tetragonal Co2Cu (space group I4/mcm); GGA-PBE (remark: doubtful: it includes the strain energy of another functional's geometry); heat of formation: 0.41 eV atom⁻¹
monoclinic Cd6SeTe5 (space group P2/m); r2SCAN meta-GGA; heat of formation: -0.43 eV atom⁻¹
tetragonal Zn8SnSiGe2 (space group I4/mmm); PET-OMat-S (machine-learned potential); heat of formation: 0.10 eV atom⁻¹
monoclinic Cd3SSeTe (space group Cc); GGA-PBEsol; heat of formation: -0.50 eV atom⁻¹
TiSi2O6 (space group C2); GGA-PBE; heat of formation: -2.79 eV atom⁻¹
hexagonal Sc12MnCoTe4 (space group P-62m); GGA-PBEsol; heat of formation: -0.67 eV atom⁻¹
trigonal Fe2PtNi (space group P3m1); PET-OMat-S (machine-learned potential); heat of formation: 0.01 eV atom⁻¹
tetragonal AgH2N (space group P42/ncm); MACE-MPA-0+D3(BJ) (machine-learned potential); heat of formation: 0.08 eV atom⁻¹
LiC (space group Fm-3m); WC (remark: doubtful: it includes the strain energy of another functional's geometry); heat of formation: 1.97 eV atom⁻¹ [measured: Li2C2 (orthorhombic, Immm): formation enthalpy = -14.2 kcal/mol]
trigonal PdFe (space group P-3m1); PET-OMat-S (machine-learned potential); heat of formation: 0.02 eV atom⁻¹
Li2Pd3SeO8 (space group R-3m); GGA-PBE; heat of formation: -0.74 eV atom⁻¹
trigonal CaGeCO (space group P3m1); r2SCAN meta-GGA; heat of formation: 0.00 eV atom⁻¹